formula & space group & theory & result \\
\hline
Cs$_2$BaF$_4$ & No. 55 & r2SCAN meta-GGA & calculated E$_g$^dir 6.23 eV \\
PdTl$_2$ & No. 140 & GGA-PBEsol & volumetric mass density 13.16 g cm⁻³; DOS at E$_F$ 0.40 per eV per atom \\
NaAl2 & Imma & r2SCAN meta-GGA & volumetric mass density 1.92 g cm⁻³; formation energy with respect to competing phases 76 meV atom⁻¹; cohesive energy 2.68 eV/atom; DOS at E$_F$ 0.42 per eV per atom \\
Ti$_2$In$_5$ & No. 65 & r2SCAN meta-GGA & V/N 21.7 Å³/atom \\
CaRhAs & No. 198 & GGA-PBE & volumetric mass density 5.50 g cm⁻³; formation energy with respect to competing phases 30 meV atom⁻¹; cohesive energy 4.37 eV/atom; DOS at E$_F$ 0.24 per eV per atom \\
BaPdTlBi & Cmcm & PBEsol with the coupling to phonons & Sommerfeld coefficient 8.82 mJ/(mol K²) \\
Na$_2$Li$_2$HfTe$_4$ & No. 12 & r2SCAN meta-GGA & ν of the most intense IR absorption 318 1/cm; integrated intensity of the strongest infrared band 472 km/mol per formula unit; ΣI_IR/V (all modes) 9.53 km/mol per Å³; fraction of the total IR intensity in the strongest line 20 %; maximum zone-center phonon frequency without the nonanalytic correction 373 1/cm \\
MoO$_2$Cl$_2$ & No. 33 & r2SCAN meta-GGA & magnetization M 0.00 Bohr magnetons per atom \\